Simulation summary

Crystal & System & Theory & Remark & Result \\
\hline
BPSG (Si28B6P4O75 model, Si:B:P = 14:3:2) & reaction B-O + HCl → B-Cl + H-O of one molecule with one B-O bond, at one 1.37 Å bond picked for a low transition state, with the attacked B bonded to 3 O, and the leaving O to 1 B and 1 Si at an angle of 127° to the bond & r2SCAN+rVV10 & barely checked against measurements; the glass is a bond-switching model; probably about 0.2 eV too low, to judge by coupled cluster on molecules; the attacked bond doesn't fully break & relative TS energy ΔE_TS (w.r.t. the gas-phase reactant and guest-free glass) 0.70 eV; activation energy E_a from the lowest-energy pre-reaction state at the bond 0.95 eV \\
amorphous Ta2O5 with 4.7 OH per nm² & reaction MoCl5 → MoCl4* + Cl* at a full inhibitor layer of acetylacetone (enol) (bound by Hacac + OH* → C5H7O2* + H2O; 3.1 per nm²), less one molecule per cell,, 1.27 nm² cell & HSE06-D3(BJ)//r2SCAN+rVV10 & not checked against measurements; from a constrained structure, not a true saddle; one patch of a glass that a learned potential made; the reference layer relaxed to a lower form; the slab has a lower form & transition-state level, with the zero of energy at the separated reactants -1.13 eV; activation barrier from the adsorbed state 0.43 eV \\